At the PBEsol level, a neutral indium vacancy (site 2 of 4) in CaY<sub>2</sub>In<sub>9</sub> (No. 123) (24 atoms/cell) (remark: doubtful) shows a D(E) averaged from about 0.4 eV below to about 0.4 eV above E<sub>F</sub> of 0.483 states/eV per atom.

At the PET-OMat-S (machine-learned potential) level, IrCo4Al5 (P4/mmm) shows an enthalpy of formation of -0.7 eV/atom.

At the vdW-DF-C09 level, Br substituting for Se in RbPt2Se3 (R-3m) (1 in 12) (remark: doubtful: it includes the strain energy of another functional's geometry) shows a ΔE<sub>sub</sub> of 0.3 eV.

At the HSE06 level, the RuCoNi<sub>2</sub> (10-10) surface (No. 166) (4.4 Å thick layer) (remark: doubtful) shows a work function Φ of 4.2 eV.

According to PBEsol+DMFT, MgFeC<sub>2</sub>O<sub>6</sub> (No. 148) has a largest screened d-shell local moment in the paramagnetic phase of 3.868 Bohr magnetons and a largest instantaneous d-electron local moment of 3.885 Bohr magnetons.

At the HSE06 level, a neutral molybdenum-on-tellurium antisite in Mo<sub>2</sub>S<sub>3</sub>Te (No. 12) (24-atom supercell, referenced to the pure elements) (remark: doubtful: it includes the strain energy of another functional's geometry) shows a formation energy of 4.0 eV.

According to SOGGA, CoPtNi2Al2 (P4mm) (remark: doubtful: it includes the strain energy of another functional's geometry) has an enthalpy of formation of -0.4 eV/atom.

According to PET-OMat-S (machine-learned potential), CsCaInBr6 (P312) (remark: without LO-TO splitting) has a maximum zone-center phonon frequency (no LO-TO splitting) of 202 cm⁻¹.

According to PBEsol, a neutral hydrogen interstitial in CsCdVCl<sub>6</sub> (No. 149) (27 atoms/cell) (remark: doubtful) has a calculated width of the largest electronic gap close to E<sub>F</sub> of 1.826 eV.

At the OFR2 level, SrCaSb<sub>2</sub>O<sub>2</sub>Se<sub>3</sub> (No. 8) shows a m<sub>e</sub>* of 0.34 m_0.

At the PBEsol level, the NbW<sub>4</sub>Mo (100) surface (No. 12) (3.9 Å thick layer) shows a surface energy of 3.6 J/m^2.

At the HSE06 level, the (110) surface of MnFeGa (I4mm) (9.2 Å film) shows a calculated bandgap energy of 0.0 eV.